DFT results

formula & space group & case & method & remark & result \\
\hline
Ag (111) deposited on Sm$_{2}$O$_{2}$S (0001) & - & - & r2SCAN+rVV10 & - & shortest distance across the interface 2.49 Å \\
Li (100) deposited on TaRu (110), lattice match 4 & - & - & r2SCAN+rVV10 & - & ideal work of separation (W$_{sep}$) 2.30 J m-2; shortest distance across the interface 2.73 Å; contact potential difference -1.57 eV \\
Y$_{2}$Si$_{2}$O$_{7}$ (110) deposited on LaCuOS (001) & - & - & r2SCAN+rVV10 & - & ideal work of separation (W$_{sep}$) 1.02 J m-2; shortest distance across the interface 1.98 Å; potential step due to the interface dipole 0.0794 eV \\
Zr/InP (100) interface & - & - & r²SCAN & - & interface energy E$_{int}$ -2.11 J m-2 \\
2D heterostructure BiOCl/GeSe & - & - & r2SCAN+rVV10 & - & areal binding energy 14.3 meV Å⁻²; interlayer spacing 3.29 Å; interface dipole barrier -0.0829 eV \\
InSe (0001) (P$\bar{6}$m2) deposited on tetragonal BaTiO$_{3}$ (100), lattice match 2 & - & - & r2SCAN+rVV10 & - & ideal work of separation (W$_{sep}$) 0.338 J m-2; shortest distance across the interface 3.09 Å; potential step due to the interface dipole -0.129 eV \\
CaFI on BiClTe & - & - & r2SCAN+rVV10 & - & areal binding energy 9.84 meV Å⁻²; interlayer spacing 3.85 Å; interface dipole barrier -0.0681 eV \\
NiTi/a-Al$_{2}$O$_{3}$ & - & - & r2SCAN with HSE06 band edges & a learned potential made the glass; doubtful & p-type Schottky barrier height 4.51 eV \\
HfSiO$_{4}$ (110) deposited on BaAgP (10$\bar{1}$0) & - & - & r2SCAN+rVV10 & - & ideal work of separation (W$_{sep}$) 0.423 J m-2; shortest distance across the interface 2.30 Å; potential step due to the interface dipole 0.602 eV \\
R-3m KYS2(0001) on I41/amd TbPO4(100) & - & - & r2SCAN+rVV10 & - & ideal work of separation (W$_{sep}$) 0.212 J m-2; shortest distance across the interface 2.84 Å; potential step due to the interface dipole -0.550 eV \\
Fm-3m ErAs(100) on F-43m CdTe(100) & - & - & r2SCAN+rVV10 & this method failed a lab check: work of separation & ideal work of separation (W$_{sep}$) 0.592 J m-2 \\
Al (110) deposited on Ca$_{2}$V$_{2}$O$_{7}$ (101), lattice match 3 & - & - & r2SCAN+rVV10 & - & shortest distance across the interface 1.80 Å; potential step due to the interface dipole 0.685 eV \\
Pm-3m YbIn(111) on P6322 BaAl2O4(0001) & - & - & r2SCAN+rVV10 & - & shortest distance across the interface 2.44 Å; potential step due to the interface dipole 0.540 eV \\
La/AlSb (001) interface & - & - & r²SCAN & - & interface energy E$_{int}$ -2.53 J m-2 \\
In$_{x}$Ga$_{1-x}$Sb (x = 0.4375)/Al$_{x}$Ga$_{1-x}$Sb (x = 0.875), coherently strained to (001)-oriented In$_{0.5625}$Al$_{0.4375}$Sb & - & - & HSE06 + SOC & - & conduction-band offset (Al$_{0.875}$Ga$_{0.125}$Sb minus In$_{0.4375}$Ga$_{0.5625}$Sb) 0.630 eV; valence-band offset (In$_{0.4375}$Ga$_{0.5625}$Sb minus Al$_{0.875}$Ga$_{0.125}$Sb) 0.310 eV; calculated band gap of In$_{0.4375}$Ga$_{0.5625}$Sb 0.0959 eV; calculated band gap of Al$_{0.875}$Ga$_{0.125}$Sb 1.04 eV \\
Na$_{3}$Sb (0001)/WSe$_{2}$ (0001) heterojunction & - & - & r2SCAN+rVV10 with HSE06 band edges & - & valence-band offset (Na$_{3}$Sb minus WSe$_{2}$) 1.14 eV; conduction-band offset (Na$_{3}$Sb minus WSe$_{2}$) 0.611 eV \\
In$_{x}$Ga$_{1-x}$As (x = 0.625)/In$_{x}$Al$_{1-x}$As (x = 0.5625), coherently strained to (001)-oriented InP & - & - & HSE06 + SOC & - & conduction-band offset (In$_{0.5625}$Al$_{0.4375}$As minus In$_{0.625}$Ga$_{0.375}$As) 0.512 eV; valence-band offset (In$_{0.625}$Ga$_{0.375}$As minus In$_{0.5625}$Al$_{0.4375}$As) 0.246 eV; calculated band gap of In$_{0.625}$Ga$_{0.375}$As 0.536 eV; calculated band gap of In$_{0.5625}$Al$_{0.4375}$As 1.29 eV \\
2D heterostructure HgI$_{2}$/HfNCl & - & - & r2SCAN+rVV10 with HSE06 band edges & - & conduction-band offset (HgI$_{2}$ minus HfNCl) 0.188 eV \\
intermetallic Sc$_{2}$MoAl$_{3}$ & R$\bar{3}$m, No. 166 & - & r²SCAN & - & incompressibility 113 GPa \\
Fm-3m LaS(100) on Fm-3m Ir(100) & - & - & r2SCAN+rVV10 & - & ideal work of separation (W$_{sep}$) 3.05 J m-2; shortest distance across the interface 2.48 Å; contact potential difference -3.75 eV \\
BAs (110) deposited on Lu$_{2}$Ti$_{2}$O$_{7}$ (110) & - & - & r2SCAN+rVV10 & - & ideal work of separation (W$_{sep}$) 1.09 J m-2; shortest distance across the interface 1.46 Å; potential step due to the interface dipole 1.91 eV \\
ZrS$_{2}$ (0001) deposited on Si (110), lattice match 4 & - & - & r2SCAN+rVV10 & - & ideal work of separation (W$_{sep}$) 0.643 J m-2; shortest distance across the interface 2.18 Å; potential step due to the interface dipole 1.06 eV \\
Pd (111) deposited on CaAg (010) & - & - & r2SCAN+rVV10 & - & ideal work of separation (W$_{sep}$) 2.92 J m-2; shortest distance across the interface 2.65 Å; contact potential difference 2.65 eV \\
ZnSiAs$_{2}$ (110)/GdGaO$_{3}$ (001) heterojunction, lattice match 2 & - & - & r2SCAN+rVV10 with HSE06 band edges & 4f levels left out & valence-band offset (ZnSiAs$_{2}$ minus GdGaO$_{3}$) 3.53 eV; conduction-band offset (ZnSiAs$_{2}$ minus GdGaO$_{3}$) -0.596 eV \\
TlBr (110) contacted by Bi (0001) & - & - & r2SCAN+rVV10 with HSE06 band edges & this method failed a lab check: a barrier's change between two metals on one substrate & n-type Schottky barrier height 0.171 eV; p-type Schottky barrier height 1.68 eV \\
GaF$_{3}$ (01$\bar{1}$2)/MgV$_{2}$O$_{6}$ (001) heterojunction & - & - & r2SCAN+rVV10 with HSE06 band edges & - & valence-band offset (GaF$_{3}$ minus MgV$_{2}$O$_{6}$) -3.56 eV; conduction-band offset (GaF$_{3}$ minus MgV$_{2}$O$_{6}$) 0.218 eV \\
IrO$_{2}$ (100) deposited on AlN (11$\bar{2}$0), lattice match 2 & - & - & r2SCAN+rVV10 & - & shortest distance across the interface 1.52 Å; potential step due to the interface dipole 1.30 eV \\
GaP (110) deposited on Bi$_{2}$SiO$_{5}$ (100), lattice match 4 & - & - & r2SCAN+rVV10 & - & shortest distance across the interface 1.89 Å; potential step due to the interface dipole 0.407 eV \\
MoSi2N4 on GaSe & - & - & r2SCAN+rVV10 with HSE06 band edges & - & conduction-band offset (MoSi$_{2}$N$_{4}$ minus GaSe) -0.247 eV \\
Tl$_{3}$In$_{5}$Se$_{8}$ (thallium indium selenide) & P422, No. 89 & - & an estimate of the branch point (r2SCAN) & - & branch-point energy relative to the valence band maximum 0.37 eV \\
MgZrO3 & R-3 & (20-25) surface & r²SCAN & - & specific surface energy 1.3 J m-2 \\
2D heterostructure WSSe/GeSe & - & - & r2SCAN+rVV10 & - & areal binding energy 19.6 meV Å⁻²; interlayer spacing 3.40 Å; interface dipole barrier -0.0662 eV \\